Calculated properties

DD-PBE0 on HSE06 geometries predicts that the Zn-Mg pair (Zn_Al–Mg_Al) in wurtzite AlN (No. 186) (charge -1, spin 1/2, about Cs symmetry, nucleus: Al with 4 N at 1.86 to 1.90 Å, 1.86 Å from the atom with the most spin, mean of 2 alike) (remark: the isotropic part lacks core polarization) has an a_iso(²⁷Al) of -24.3 MHz and a ²⁷Al anisotropic hyperfine constant b (A∥ = a + 2b) of 0.70 MHz.